{"formula": "indium gallium zinc oxide InGaZnO4", "sg": "P2/m", "case": "sulfur dopant on an oxygen site (S_O), Ga and Zn ordered in rows, charge 0, on the O site with 1 Ga at 1.94 Å and 3 In at 2.21 to 2.23 Å, atom: O with 2 Ga at 1.92 to 1.93 Å and 2 Zn at 2.03 Å, 4.2 Å from the defect", "xc": "r2SCAN ΔSCF", "remark": "such values missed their lab check", "O 1s core-level shift relative to the same site in the perfect crystal [eV]": 0.27, "O 1s core-level binding energy shift relative to the average over O sites in the perfect crystal [eV]": 0.34, "initial-state component of the oxygen 1s XPS chemical shift, referenced to the same crystallographic site in the defect-free host [eV]": 0.23, "core-hole screening component of the oxygen 1s XPS chemical shift vs. the same crystallographic site in the defect-free crystal [eV]": 0.04}